Relaxed structures from a DFT study of these cases:
- a 2-atom Al cluster on α-cristobalite SiO2(101) with 2.4 OSiMe3 and 2.4 OH per nm²
- a single Al adatom on α-cristobalite SiO2(101) with 2.4 OSiMe3 and 2.4 OH per nm²
- a 3-atom Al cluster on α-cristobalite SiO2(101) with 2.4 OSiMe3 and 2.4 OH per nm²
- a 4-atom Al cluster on α-cristobalite SiO2(101) with 2.4 OSiMe3 and 2.4 OH per nm²
- a 5-atom Al cluster on α-cristobalite SiO2(101) with 2.4 OSiMe3 and 2.4 OH per nm²
- a 6-atom Al cluster on α-cristobalite SiO2(101) with 2.4 OSiMe3 and 2.4 OH per nm²

They can include metastable forms and reference structures, such as a clean host or a free molecule. Learned potentials proposed many of the starting structures, and made any amorphous part.

A slab (Al5C12H48O64Si36, net moment 1 μB), relaxed in r2SCAN+rVV10 with the first 40 atoms held:
165
Lattice="12.8567 0 0 -2.0524 12.6918 0 0 0 30.6" pbc="T T F"
H 7.08 2.814 2
H 3.353 5.987 2
H -0.375 9.16 2
H 8.755 12.333 2
H 1.73 0.184 2.474
H 10.859 3.357 2.474
H 7.132 6.53 2.474
H 3.405 9.703 2.474
O 5.86 1.102 3.332
O 2.133 4.275 3.332
O 11.262 7.448 3.332
O 7.535 10.621 3.332
Si 6.589 2.542 3.355
Si 2.862 5.715 3.355
Si -0.866 8.888 3.355
Si 8.264 12.061 3.355
Si 2.254 0.294 3.843
O 9.266 0.518 3.774
Si 11.383 3.467 3.843
O 5.539 3.691 3.774
Si 7.656 6.64 3.843
O 1.812 6.864 3.774
Si 3.929 9.813 3.843
O 10.942 10.037 3.774
O 0 2.816 3.898
O 9.129 5.989 3.898
O 5.402 9.162 3.898
O 1.675 12.335 3.898
Si 5.232 0.017 4.345
O 2.383 1.84 4.29
Si 1.505 3.19 4.345
O 11.512 5.013 4.29
Si 10.634 6.363 4.345
O 7.785 8.186 4.29
Si 6.907 9.536 4.345
O 4.058 11.358 4.29
O 7.806 2.577 4.414
O 4.078 5.75 4.414
O 0.351 8.923 4.414
O 9.48 12.096 4.414
Si 9.106 1.726 4.832
Si 5.375 4.891 4.847
Si 1.648 8.064 4.844
Si 10.775 11.237 4.849
O 10.413 2.672 4.864
O 6.681 5.843 4.866
O 2.952 9.02 4.87
O -0.769 12.182 4.868
O 5.266 0.63 5.841
O 1.578 3.808 5.838
O 10.698 6.991 5.836
O 6.9 10.141 5.856
O 8.896 1.132 6.307
O 5.161 4.288 6.326
O 1.437 7.477 6.334
O 10.552 10.648 6.337
O 0.589 1.825 7.223
O 9.61 5.04 7.168
Si 4.883 0.181 7.339
Si 1.181 3.327 7.328
Si 10.267 6.512 7.321
O 5.875 8.21 7.284
O 2.188 11.376 7.268
Si 6.513 9.694 7.369
O 11.149 0.622 7.609
Si 9.64 1.174 7.735
O 7.373 3.745 7.675
O 3.626 6.923 7.724
O -0.119 10.113 7.7
Si 5.866 4.308 7.781
Si 2.115 7.46 7.798
Si -1.644 10.663 7.809
O 3.757 1.159 7.949
O 0.037 4.306 7.91
O 9.17 7.53 7.919
O 5.43 10.696 8.039
Si 8.861 4.064 8.223
Si 1.375 10.364 8.208
O 6.174 0.227 8.29
Si 12.607 0.895 8.252
O 9.687 2.679 8.335
O 2.447 3.391 8.323
O 11.539 6.5 8.313
Si 5.109 7.212 8.307
O 7.82 9.733 8.311
O 5.93 5.817 8.367
O 2.149 8.979 8.407
O -1.543 12.163 8.415
O 8.806 0.206 8.696
O 5.026 3.354 8.766
O 1.261 6.514 8.771
O 10.385 9.712 8.802
Si 3.668 2.486 8.886
Si -0.083 5.611 8.863
Si 9.026 8.825 8.886
Si 5.376 12.08 8.885
O 12.546 1.549 9.728
O 8.86 4.728 9.701
H 12.23 2.452 9.838
O 5.104 7.819 9.801
O 1.304 11.06 9.752
H 0.774 11.876 9.81
H 8.273 5.47 9.88
H 7.601 2.294 10.179
H 4.372 8.344 10.16
O 3.434 2.001 10.394
O -0.283 5.108 10.372
O 8.763 8.347 10.384
O 5.203 11.9 10.473
H 11.072 7.873 10.786
H -0.017 8.006 10.795
H 2.973 5.053 10.908
H 6.076 1.96 10.995
H 10.051 1.258 11.123
C 7.159 1.975 11.125
H 6.58 6.307 11.077
H 8.08 12.197 11.105
H 6.126 9.689 11.244
H 4.649 4.597 11.251
C -0.89 7.679 11.373
Al 2.126 10.638 11.498
Si 7.818 0.306 11.629
C 9.691 0.357 11.625
C 3.622 4.542 11.625
H 0.689 3.03 11.7
H 9.94 4.902 11.8
Si -0.645 5.888 11.816
H 7.406 2.741 11.866
Si 3.156 2.755 11.873
C 7.218 6.496 11.943
Si 8.018 8.177 11.865
H 1.147 1.377 12.107
H 7.942 5.687 12.053
C 6.781 9.531 12.099
C 1.376 2.428 12.295
H -0.919 8.307 12.264
H 7.29 10.471 12.319
C 10.769 4.944 12.506
H 10.086 0.367 12.644
H 3.589 5.102 12.562
H 1.658 6.283 12.638
H 11.096 3.914 12.687
Al 3.23 8.713 12.705
H 6.561 6.461 12.818
C 0.755 5.811 13.027
H 6.156 9.29 12.966
H 5.27 2.203 13.089
H 9.834 9.292 13.127
H 4.07 0.905 13.229
C 4.207 1.989 13.194
C 9.269 8.362 13.228
H 9.978 7.539 13.288
H 4.038 12.431 13.322
C 5.126 12.498 13.294
H 1.181 2.622 13.352
H 1.004 4.804 13.355
H 10.414 5.341 13.458
H 5.519 11.534 13.617
Al 1.202 10.361 13.775
H 0.456 6.387 13.909
H 7.485 0.556 14.03
H 3.884 2.383 14.162
H 8.732 8.408 14.179
Al 2.769 8.583 15.16
Al 2.172 10.915 16

A slab (Al5C12H48O64Si36, net moment 1 μB), relaxed in r2SCAN+rVV10 with the first 40 atoms held:
165
Lattice="12.8567 0 0 -2.0524 12.6918 0 0 0 30.6" pbc="T T F"
H 7.08 2.814 2
H 3.353 5.987 2
H -0.375 9.16 2
H 8.755 12.333 2
H 1.73 0.184 2.474
H 10.859 3.357 2.474
H 7.132 6.53 2.474
H 3.405 9.703 2.474
O 5.86 1.102 3.332
O 2.133 4.275 3.332
O 11.262 7.448 3.332
O 7.535 10.621 3.332
Si 6.589 2.542 3.355
Si 2.862 5.715 3.355
Si -0.866 8.888 3.355
Si 8.264 12.061 3.355
Si 2.254 0.294 3.843
O 9.266 0.518 3.774
Si 11.383 3.467 3.843
O 5.539 3.691 3.774
Si 7.656 6.64 3.843
O 1.812 6.864 3.774
Si 3.929 9.813 3.843
O 10.942 10.037 3.774
O 0 2.816 3.898
O 9.129 5.989 3.898
O 5.402 9.162 3.898
O 1.675 12.335 3.898
Si 5.232 0.017 4.345
O 2.383 1.84 4.29
Si 1.505 3.19 4.345
O 11.512 5.013 4.29
Si 10.634 6.363 4.345
O 7.785 8.186 4.29
Si 6.907 9.536 4.345
O 4.058 11.358 4.29
O 7.806 2.577 4.414
O 4.078 5.75 4.414
O 0.351 8.923 4.414
O 9.48 12.096 4.414
Si 9.105 1.725 4.823
Si 5.381 4.895 4.841
Si 1.647 8.063 4.836
Si 10.777 11.228 4.847
O 10.411 2.674 4.867
O 6.682 5.85 4.863
O 2.948 9.021 4.863
O -0.785 12.202 4.869
O 10.684 7.014 5.828
O 6.937 10.252 5.799
O 5.182 0.547 5.887
O 1.555 3.806 5.851
O 8.889 1.124 6.296
O 5.255 4.285 6.331
O 1.461 7.38 6.281
O 10.613 10.557 6.304
O 5.885 8.324 7.113
O 9.798 5.093 7.307
Si 6.548 9.785 7.295
Si 1.253 3.479 7.402
Si 10.359 6.609 7.36
Si 4.911 0.271 7.471
O 11.226 0.655 7.457
O 0.662 1.977 7.476
O 3.742 6.851 7.565
Si 9.704 1.162 7.676
O 7.528 3.811 7.665
Si 6.046 4.438 7.734
Si 2.263 7.498 7.677
O -0.02 10.019 7.7
O 2.111 11.566 7.718
Si -1.522 10.596 7.753
O 0.145 4.468 8.022
O 9.244 7.588 7.985
O 5.46 10.757 7.994
O 3.94 1.435 8.064
Si 5.194 7.286 8.139
O 2.423 9.043 8.079
O 6.329 0.366 8.243
Si 12.655 0.828 8.165
O 6.128 5.972 8.22
O 7.863 9.802 8.213
O -1.436 12.157 8.198
O 9.797 2.654 8.294
O 2.587 3.629 8.308
Si 9.009 4.073 8.265
O 11.689 6.702 8.267
Si 1.426 10.28 8.432
O 8.943 0.187 8.691
O 5.208 3.611 8.836
O 1.422 6.678 8.779
O 10.416 9.794 8.805
Si 3.831 2.794 8.905
Si 0.046 5.836 8.892
Si 9.044 8.926 8.882
Si 5.454 12.133 8.851
O 5.115 7.916 9.628
O 9.009 4.737 9.74
H 4.677 8.765 9.746
O 12.405 1.139 9.796
O 1.249 10.303 10.005
H 11.994 1.972 10.066
H -0.586 8.489 10.288
H 3.596 5.702 10.425
O 8.649 8.589 10.386
O 5.288 11.875 10.426
H 8.741 2.092 10.507
O 3.594 2.577 10.541
H 8.595 4.264 10.467
O -0.17 5.498 10.45
H 4.6 0.161 10.634
H 6.979 2.184 10.7
H 5.272 5.243 10.753
H 10.751 7.863 10.907
H 8.191 12.104 11.034
Al 0.765 0.196 11.148
Al 3.169 0.723 11.102
C 7.914 1.903 11.193
C 4.277 5.316 11.188
C -1.073 8.072 11.173
H 2.066 7.525 11.329
H 7.253 6.056 11.418
H 6.172 9.87 11.433
Al 0.548 10.858 11.492
Si 7.952 0.092 11.692
Si -0.167 6.566 11.75
Si 3.701 3.7 11.869
H 1.272 4.112 11.901
Si 8.069 8.319 11.915
H 8.914 5.996 12.03
H 4.316 6.062 11.984
H 5.601 8.314 12.018
H -1.083 8.842 11.953
C 7.684 12.322 11.978
H 8.053 2.533 12.078
C 6.377 9.069 12.144
C 7.943 6.476 12.152
C 1.542 7.131 12.203
H 10.281 0.447 12.461
C 2.014 3.757 12.617
H 7.788 11.448 12.622
H 5.902 2.857 12.664
H 2.168 6.379 12.673
H 9.7 9.982 12.811
H 1.708 2.762 12.946
H 10.815 5.417 12.881
H 1.439 7.967 12.905
H 5.867 0.026 12.99
C 4.899 2.963 13.074
C 11.832 5.705 13.155
H 7.565 6.247 13.153
C 9.258 9.044 13.157
H 6.285 9.482 13.151
C 4.861 12.473 13.185
H 4.569 1.984 13.438
H 10.077 8.36 13.386
Al -0.467 12.451 13.439
H 2.009 4.42 13.486
H -0.494 4.804 13.466
H 4.891 11.422 13.476
H 4.958 3.62 13.947
Al 1.509 10.945 13.919
H 7.253 0.378 14.037
H 11.766 6.368 14.022
H 8.734 9.249 14.094

A slab (Al5C12H48O64Si36, net moment 1 μB), relaxed in PBEsol with the first 40 atoms held:
165
Lattice="12.8567 0 0 -2.0524 12.6918 0 0 0 30.6" pbc="T T F"
H 7.08 2.814 2
H 3.353 5.987 2
H -0.375 9.16 2
H 8.755 12.333 2
H 1.73 0.184 2.474
H 10.859 3.357 2.474
H 7.132 6.53 2.474
H 3.405 9.703 2.474
O 5.86 1.102 3.332
O 2.133 4.275 3.332
O 11.262 7.448 3.332
O 7.535 10.621 3.332
Si 6.589 2.542 3.355
Si 2.862 5.715 3.355
Si -0.866 8.888 3.355
Si 8.264 12.061 3.355
Si 2.254 0.294 3.843
O 9.266 0.518 3.774
Si 11.383 3.467 3.843
O 5.539 3.691 3.774
Si 7.656 6.64 3.843
O 1.812 6.864 3.774
Si 3.929 9.813 3.843
O 10.942 10.037 3.774
O 0 2.816 3.898
O 9.129 5.989 3.898
O 5.402 9.162 3.898
O 1.675 12.335 3.898
Si 5.232 0.017 4.345
O 2.383 1.84 4.29
Si 1.505 3.19 4.345
O 11.512 5.013 4.29
Si 10.634 6.363 4.345
O 7.785 8.186 4.29
Si 6.907 9.536 4.345
O 4.058 11.358 4.29
O 7.806 2.577 4.414
O 4.078 5.75 4.414
O 0.351 8.923 4.414
O 9.48 12.096 4.414
Si 9.105 1.72 4.848
O 10.416 2.671 4.884
Si 5.379 4.89 4.861
O 6.687 5.846 4.882
Si 1.65 8.068 4.85
O 2.964 9.016 4.882
Si 10.78 11.234 4.866
O -0.768 12.192 4.881
O 5.303 0.631 5.848
O 10.681 6.986 5.846
O 1.516 3.796 5.863
O 6.939 10.147 5.858
O 8.866 1.119 6.329
O 1.41 7.495 6.344
O 5.181 4.299 6.36
O 10.587 10.643 6.365
Si 4.875 0.178 7.343
O 0.499 1.878 7.336
O 9.636 5.052 7.269
O 5.921 8.206 7.296
O 2.163 11.39 7.253
Si 1.137 3.367 7.385
Si 10.275 6.542 7.352
Si 6.54 9.702 7.368
O 11.102 0.559 7.637
O 3.645 6.941 7.631
Si 9.604 1.151 7.769
O 7.383 3.773 7.759
Si 5.864 4.325 7.834
Si 2.147 7.531 7.785
O -0.085 10.107 7.787
Si -1.601 10.673 7.849
O 3.754 1.202 7.908
O 9.157 7.553 7.945
O 0.039 4.372 8.04
O 5.42 10.702 7.99
Si 12.541 0.877 8.324
O 2.443 3.431 8.342
Si 8.883 4.057 8.311
O 11.566 6.607 8.326
Si 5.095 7.229 8.299
Si 1.41 10.429 8.331
O 6.143 0.228 8.351
O 9.702 2.658 8.368
O 2.229 9.028 8.418
O 7.818 9.771 8.357
O 5.899 5.83 8.453
O -1.546 12.18 8.454
O 8.758 0.229 8.787
O 5.022 3.369 8.834
O 1.321 6.591 8.801
O 10.395 9.732 8.848
Si 3.654 2.495 8.884
Si -0.054 5.739 8.92
Si 9.033 8.853 8.917
Si 5.344 12.047 8.905
O 12.391 1.474 9.832
O 8.92 4.62 9.836
O 4.966 7.848 9.8
O 1.437 11.07 9.828
H 11.997 2.36 9.914
H 4.581 8.738 9.872
H 1.125 11.986 9.93
H 8.461 5.453 10.037
O 3.387 1.956 10.38
O 8.764 8.366 10.422
O -0.268 5.419 10.49
O 5.165 11.665 10.464
H 0.222 8.553 10.67
H 7.714 2.142 10.932
H 11.341 8.261 10.936
H 6.006 1.685 11.144
H 9.941 0.219 11.417
C -0.518 8.156 11.385
H 0.942 3.622 11.517
H 3.986 4.797 11.517
C 7.008 1.615 11.595
H 7.07 5.934 11.574
H 2.387 6.685 11.638
H 6.392 9.856 11.567
Si -0.083 6.405 11.844
Si 3.127 2.487 11.949
Si 5.476 12.538 11.869
H 0.734 1.916 11.972
Si 8.174 8.134 11.962
H 5.711 8.278 12.02
H 5.269 3.715 12.112
H 8.761 5.667 12.126
C 1.315 2.828 12.181
C 4.207 3.982 12.224
C 7.875 6.311 12.231
C 6.536 8.98 12.216
H -0.476 8.804 12.276
C 7.301 12.518 12.261
C 1.685 6.409 12.441
H 7.678 11.515 12.51
H 6.994 2.16 12.555
H 3.137 0.149 12.785
H 1.993 5.439 12.855
H 10.615 5.697 12.886
H 3.438 11.563 12.905
H 9.639 9.861 12.991
H 9.542 0.48 13.13
H 4.697 0.943 13.126
C 3.609 1.097 13.091
H 1.124 3.128 13.224
H 4.064 4.385 13.245
C 11.68 5.666 13.162
H 1.781 7.166 13.24
H 10.345 8.239 13.205
C 9.402 8.803 13.195
C 4.483 11.712 13.214
H 11.957 4.612 13.321
H 7.498 6.2 13.269
H 6.476 9.312 13.269
H 4.904 10.725 13.46
H 3.264 1.322 14.114
H 11.803 6.198 14.121
H 4.486 12.319 14.134
H 8.959 8.741 14.204
Al 7.729 4.435 15.539
Al 5.082 8.205 15.792
Al 5.201 3.955 15.903
Al 3.773 5.987 16.036
Al 6.48 6.31 16.617

A slab (Al5C12H48O64Si36, net moment 1 μB), relaxed in rev-vdW-DF2 with the first 40 atoms held:
165
Lattice="12.8567 0 0 -2.0524 12.6918 0 0 0 30.6" pbc="T T F"
H 7.08 2.814 2
H 3.353 5.987 2
H -0.375 9.16 2
H 8.755 12.333 2
H 1.73 0.184 2.474
H 10.859 3.357 2.474
H 7.132 6.53 2.474
H 3.405 9.703 2.474
O 5.86 1.102 3.332
O 2.133 4.275 3.332
O 11.262 7.448 3.332
O 7.535 10.621 3.332
Si 6.589 2.542 3.355
Si 2.862 5.715 3.355
Si -0.866 8.888 3.355
Si 8.264 12.061 3.355
Si 2.254 0.294 3.843
O 9.266 0.518 3.774
Si 11.383 3.467 3.843
O 5.539 3.691 3.774
Si 7.656 6.64 3.843
O 1.812 6.864 3.774
Si 3.929 9.813 3.843
O 10.942 10.037 3.774
O 0 2.816 3.898
O 9.129 5.989 3.898
O 5.402 9.162 3.898
O 1.675 12.335 3.898
Si 5.232 0.017 4.345
O 2.383 1.84 4.29
Si 1.505 3.19 4.345
O 11.512 5.013 4.29
Si 10.634 6.363 4.345
O 7.785 8.186 4.29
Si 6.907 9.536 4.345
O 4.058 11.358 4.29
O 7.806 2.577 4.414
O 4.078 5.75 4.414
O 0.351 8.923 4.414
O 9.48 12.096 4.414
Si 9.104 1.718 4.851
O 10.418 2.671 4.893
Si 5.378 4.887 4.867
O 6.689 5.847 4.893
Si 1.649 8.065 4.858
O 2.965 9.015 4.893
Si 10.779 11.231 4.874
O -0.767 12.192 4.891
O 5.294 0.64 5.846
O 10.68 7.008 5.84
O 1.52 3.811 5.861
O 6.925 10.157 5.86
O 8.861 1.102 6.328
O 1.407 7.475 6.348
O 5.18 4.279 6.361
O 10.585 10.624 6.371
O 9.588 5.082 7.239
Si 4.829 0.205 7.338
O 0.466 1.896 7.322
Si 10.232 6.574 7.339
O 5.857 8.236 7.3
O 2.114 11.412 7.264
Si 1.101 3.391 7.378
Si 6.488 9.734 7.37
O 11.095 0.518 7.654
O 3.625 6.885 7.672
Si 9.605 1.146 7.767
O 7.379 3.726 7.787
Si 5.866 4.31 7.838
Si 2.134 7.513 7.799
O -0.101 10.059 7.828
O 3.697 1.244 7.863
O 9.105 7.598 7.905
Si -1.611 10.659 7.863
O -0.015 4.406 7.992
O 5.367 10.752 7.972
Si 12.542 0.87 8.319
O 9.745 2.67 8.328
Si 8.892 4.053 8.295
O 11.506 6.636 8.343
Si 5.087 7.213 8.307
Si 1.403 10.416 8.344
O 6.086 0.277 8.364
O 2.388 3.465 8.37
O 5.938 5.833 8.425
O 2.254 9.026 8.4
O 7.752 9.802 8.386
O -1.516 12.184 8.435
O 8.72 0.267 8.793
O 4.985 3.387 8.839
O 1.269 6.611 8.822
Si 3.61 2.515 8.875
Si -0.109 5.751 8.912
Si 8.977 8.872 8.918
O 10.341 9.76 8.867
Si 5.295 12.092 8.903
O 12.4 1.468 9.833
O 8.962 4.63 9.819
O 4.979 7.806 9.826
H 11.971 2.334 9.934
H 4.528 8.66 9.938
O 1.446 11.041 9.853
H 8.453 5.431 10.03
H 1.101 11.941 9.989
O 3.355 1.948 10.37
O 8.707 8.342 10.413
O -0.326 5.389 10.474
O 5.122 11.731 10.471
H 0.053 8.516 10.672
H 7.768 2.232 10.808
H 11.173 8.213 10.907
H 6.053 1.812 11.015
H 3.787 4.929 11.195
H 9.951 0.314 11.308
H 6.804 6.009 11.266
H 6.304 9.86 11.345
C -0.696 8.119 11.375
C 7.046 1.746 11.482
H 0.848 3.557 11.47
H 5.186 3.986 11.759
Si -0.25 6.368 11.848
H 2.22 6.72 11.768
Si 5.489 12.664 11.831
Si 3.126 2.617 11.898
Si 8.006 8.099 11.912
C 4.124 4.201 11.952
H 0.78 1.886 12.071
H 8.344 5.586 12.101
C 7.507 6.299 12.068
C 6.463 9.128 12.147
C 1.298 2.851 12.18
H 5.574 8.481 12.192
C 7.331 12.633 12.175
H -0.677 8.77 12.262
H 7.029 2.333 12.415
H 7.71 11.632 12.425
C 1.489 6.439 12.543
H 10.427 5.493 12.674
H 3.364 0.365 12.92
H 4.054 4.69 12.937
H 3.459 11.762 12.944
H 9.606 0.606 13.027
H 1.813 5.495 12.999
H 6.95 6.193 13.017
C 11.45 5.553 13.073
H 9.556 9.64 13.092
H 6.54 9.675 13.099
H 4.827 1.333 13.217
C 3.734 1.376 13.156
H 1.12 3.221 13.202
C 9.233 8.596 13.235
C 4.507 11.918 13.238
H 11.789 4.524 13.271
H 1.516 7.221 13.322
H 10.127 7.963 13.261
H 4.916 10.943 13.536
H 11.418 6.09 14.035
H 4.52 12.573 14.123
H 3.344 1.642 14.152
H 8.739 8.525 14.219
Al 7.68 4.282 15.418
Al 4.972 8.083 15.734
Al 5.137 3.797 15.853
Al 3.682 5.827 15.975
Al 6.432 6.186 16.495

A slab (Al5C12H48O64Si36, net moment 1 μB), relaxed in PBEsol with the first 40 atoms held:
165
Lattice="12.8567 0 0 -2.0524 12.6918 0 0 0 30.6" pbc="T T F"
H 7.08 2.814 2
H 3.353 5.987 2
H -0.375 9.16 2
H 8.755 12.333 2
H 1.73 0.184 2.474
H 10.859 3.357 2.474
H 7.132 6.53 2.474
H 3.405 9.703 2.474
O 5.86 1.102 3.332
O 2.133 4.275 3.332
O 11.262 7.448 3.332
O 7.535 10.621 3.332
Si 6.589 2.542 3.355
Si 2.862 5.715 3.355
Si -0.866 8.888 3.355
Si 8.264 12.061 3.355
Si 2.254 0.294 3.843
O 9.266 0.518 3.774
Si 11.383 3.467 3.843
O 5.539 3.691 3.774
Si 7.656 6.64 3.843
O 1.812 6.864 3.774
Si 3.929 9.813 3.843
O 10.942 10.037 3.774
O 0 2.816 3.898
O 9.129 5.989 3.898
O 5.402 9.162 3.898
O 1.675 12.335 3.898
Si 5.232 0.017 4.345
O 2.383 1.84 4.29
Si 1.505 3.19 4.345
O 11.512 5.013 4.29
Si 10.634 6.363 4.345
O 7.785 8.186 4.29
Si 6.907 9.536 4.345
O 4.058 11.358 4.29
O 7.806 2.577 4.414
O 4.078 5.75 4.414
O 0.351 8.923 4.414
O 9.48 12.096 4.414
Si 9.107 1.724 4.845
O 10.419 2.672 4.881
Si 5.377 4.89 4.86
O 6.687 5.845 4.882
Si 1.65 8.064 4.854
O 2.958 9.021 4.886
Si 10.78 11.237 4.863
O -0.763 12.185 4.882
O 1.588 3.809 5.847
O 10.691 6.992 5.846
O 5.273 0.617 5.855
O 6.902 10.132 5.869
O 8.877 1.139 6.33
O 1.421 7.477 6.349
O 5.154 4.3 6.352
O 10.573 10.661 6.368
O 0.557 1.84 7.235
O 9.539 5.079 7.193
Si 1.155 3.343 7.338
Si 10.23 6.54 7.337
O 5.816 8.256 7.346
O 2.173 11.407 7.349
Si 4.875 0.214 7.371
Si 6.489 9.73 7.395
O 11.122 0.626 7.638
O 7.336 3.737 7.748
Si 9.62 1.209 7.766
Si 5.837 4.342 7.825
O 3.598 6.896 7.763
Si 2.09 7.467 7.824
O -0.122 10.141 7.809
O 3.743 1.225 7.931
O -0.003 4.337 7.885
O 9.143 7.584 7.924
Si -1.65 10.702 7.862
O 5.415 10.774 8.028
Si 12.575 0.93 8.293
Si 8.83 4.09 8.273
Si 1.384 10.385 8.308
O 6.151 0.294 8.352
O 9.696 2.722 8.354
O 2.391 3.421 8.383
O 5.933 5.858 8.406
O 11.491 6.521 8.354
Si 5.068 7.236 8.369
O 2.158 8.982 8.442
O 7.784 9.773 8.367
O -1.565 12.202 8.477
O 8.783 0.281 8.774
O 4.972 3.427 8.838
O 1.219 6.538 8.812
Si 3.632 2.516 8.919
Si -0.122 5.619 8.878
Si 9.003 8.861 8.925
O 10.361 9.756 8.856
Si 5.357 12.128 8.932
O 12.495 1.616 9.761
H 12.225 2.55 9.824
O 8.85 4.733 9.768
O 5.031 7.809 9.884
O 1.388 10.999 9.886
H 8.249 5.477 9.951
H 0.935 11.863 10.016
H 4.273 8.326 10.244
O 3.41 1.972 10.42
O -0.319 5.064 10.38
O 8.76 8.362 10.428
H 7.711 2.372 10.459
O 5.187 11.885 10.518
H -0.06 7.966 10.788
H 11.014 7.853 10.898
H 6.091 1.952 11.065
H 10.053 1.167 11.241
H 3.22 4.981 11.184
H 6.543 6.35 11.183
C 7.162 1.952 11.317
H 6.094 9.647 11.346
H 8.069 12.094 11.314
C -0.903 7.64 11.426
H 4.837 4.384 11.646
Si 7.791 0.244 11.732
H 0.71 3.032 11.741
Al 1.854 10.181 11.697
C 9.665 0.289 11.779
Si -0.634 5.846 11.846
C 3.769 4.37 11.92
H 9.968 4.816 11.874
Si 8.042 8.183 11.932
Si 3.162 2.609 11.964
H 7.984 5.671 12.042
C 7.254 6.495 12.013
H 1.064 1.339 12.161
H 7.319 2.64 12.164
C 6.774 9.506 12.197
H -0.857 8.26 12.336
C 1.357 2.386 12.353
H 7.26 10.467 12.416
H 1.72 6.227 12.525
C 10.8 4.908 12.591
H 10.024 0.345 12.819
H 11.141 3.889 12.842
Al 3.345 8.522 12.8
H 3.667 4.858 12.904
H 6.66 6.432 12.943
C 0.83 5.771 12.988
H 3.939 0.539 13.109
H 5.219 1.78 13.134
H 6.162 9.237 13.076
C 4.133 1.625 13.205
H 9.895 9.307 13.164
H 1.085 4.756 13.321
H 10.026 7.536 13.329
C 9.318 8.374 13.277
H 3.974 12.151 13.315
H 1.161 2.595 13.418
Al 0.113 11.085 13.414
C 5.058 12.34 13.355
H 10.431 5.37 13.521
H 5.539 11.406 13.68
H 0.593 6.383 13.876
H 7.294 0.411 14.13
H 3.814 1.92 14.22
H 8.788 8.427 14.244
Al 1.89 9.837 14.62
Al 3.261 7.821 15.319
